Computed values

PET-OMat-S (machine-learned potential) gives tetragonal LaO2ScTe [#107] (remark: without LO-TO splitting) a highest Γ-point phonon frequency of 457 cm-1.